Computed values

* S3 Sb4 Te3, 2D sheet, +0.5% in-plane biaxial strain: PBE+D3(BJ) average electron effective mass 0.15 m_0
* NbCrN2 [P-6m2]: PET-OMat-S (machine-learned potential) elastic stiffness coefficient c44 145.0 GPa, Voigt-Reuss-Hill Poisson ratio ν_VRH 0.241, isotropic aggregate VP 8.100 km s⁻¹, polycrystalline shear wave velocity 4.733 km s⁻¹, elastic Debye temperature θD 731.9 K
* SrNbO3 [Pm-3m], on the lattice of SrTiO3: LDA (remark: doubtful) lowest ω_opt(Γ) (< 0 if imaginary) 139.8 cm-1
* Cs1 Cu1 N2 Sn1 [P-4m2]: GGA-PBE (remark: doubtful) density of states within about 0.2 eV of the Fermi energy 0.252 states/eV per atom